Computed values

PBE+D3 gives monoclinic Ga2S3 (space group No. 9) a maximum phonon frequency at Γ with the non-analytical term correction of 417 1/cm. In experiments on Ga2S3 (γ, F-43m), the zone-centre LO phonon is 10.8 THz (298 K, infrared reflectivity).

DFT-r2SCAN gives ZnO a maximum phonon frequency at Γ with the non-analytical term correction of 567 1/cm. Experiment gives it a zone-centre LO phonon of 579 cm⁻¹ (wurtzite, A1, Raman).

DFT-PBEsol predicts that Ti2AlC MAX phase (space group No. 194) (remark: the same as without the splitting, since it is a metal in PBEsol) has a maximum phonon frequency at Γ with the non-analytical term correction of 665 1/cm.

DFT-HSE06 predicts that ilmenite CoTiO3 has a maximum phonon frequency at Γ with the non-analytical term correction of 776 1/cm.

r2SCAN+D3 gives tetragonal BiOCl (space group No. 129) a maximum phonon frequency at Γ with the non-analytical term correction of 542 1/cm.

DFT-PBEsol predicts that rock-salt InTe (remark: the same as without the splitting, since it is a metal in PBEsol) has a maximum phonon frequency at Γ with the non-analytical term correction of 89.7 1/cm.

HSE06+D3 gives calcite-type FeBO3 (remark: D3 may have made this false) a maximum phonon frequency at Γ with the non-analytical term correction of 1405 1/cm.

HSEsol gives rock-salt BaSe a maximum phonon frequency at Γ with the non-analytical term correction of 175 1/cm and an ω_LO(Γ) of 175 1/cm. In experiments on BaSe (Fm-3m), the zone-centre LO phonon is 156 cm⁻¹.

DFT (LDA) predicts that MnTiO3-I has a maximum phonon frequency at Γ with the non-analytical term correction of 642 1/cm.

HSE06+D3 predicts that trigonal PtSe2 (space group No. 164) (remark: the same as without the splitting, since it is a metal in HSE06+D3) has a maximum phonon frequency at Γ with the non-analytical term correction of 241 1/cm.

RPBE predicts that CsCl-type TlBr (space group Pm-3m) has a maximum phonon frequency at Γ with the non-analytical term correction of 89.9 1/cm and an ω_LO(Γ) of 89.9 1/cm. Experimentally, it has a zone-centre LO phonon of 101 cm⁻¹ (infrared reflectivity oscillator fit).

MS2 gives 413 MAX phase AlTi4N3 (remark: the same as without the splitting, since it is a metal in MS2) a maximum phonon frequency at Γ with the non-analytical term correction of 614 1/cm.